Calculated properties

## 4H-silicon carbide, N_C–S_C center, 4H polytype, charge +1, Cs symmetry, atom: the defect's N, with 4 Si as neighbours
r²SCAN results
on-site force constant (stiffest axis, with all other atoms held): 24.1 eV/Å²
on-site force constant (middle axis, with all other atoms held): 19.5 eV/Å²
on-site force constant (softest axis, with all other atoms held): 9.48 eV/Å²

## α-quartz silicon dioxide (P3221), N_O–H_i center, charge +1, C1 symmetry, atom: the defect's H, with 1 N as neighbours
r²SCAN results
on-site force constant (stiffest axis, with all other atoms held): 38.4 eV/Å²
on-site force constant (middle axis, with all other atoms held): 4.62 eV/Å²
on-site force constant (softest axis, with all other atoms held): 0.78 eV/Å²
harmonic zero-point energy with H less that with D: 83 meV

## Si (silicon), Ge_Si–H_i center, charge -1, C3v symmetry, atom: the defect's H, with 1 Si as neighbours
r²SCAN results
on-site force constant (stiffest axis, with all other atoms held): 6.13 eV/Å²
on-site force constant (middle axis, with all other atoms held): 2.17 eV/Å²
on-site force constant (softest axis, with all other atoms held): 2.17 eV/Å²
harmonic zero-point energy with H less that with D: 51 meV